DFT results

Q: What does rev-vdW-DF2 give for CO adsorbed on Al/Ni-terminated NiAl(110) precovered with 5.3 Al(CH3) per nm² (0.94 nm² cell)?
A: The nearest-neighbour C_ads–Ni_surf distance is 1.76 Å and the C–O bond length in the adsorbate is 1.16 Å.

Q: What does rev-vdW-DF2 give for Ni(CH2CHCH2)Cp adsorbed on Ni(111)?
A: The nearest-neighbour C_ads–Ni_surf distance is 2.11 Å, the largest Ni-C bond length inside the adsorbate is 2.24 Å and the largest C-C bond length inside the adsorbate is 1.48 Å.

Task: estimate the rev-vdW-DF2 result for the cyclic fragment cyclo[C(CH₂CH₃)CH₂CH₂CHCH] on Ni-terminated δ-Ni₂Si(100), indexed with b < a < c.
Answer: nearest-neighbour C_ads–Ni_surf distance 2.00 Å and largest C-C bond length inside the adsorbate 1.54 Å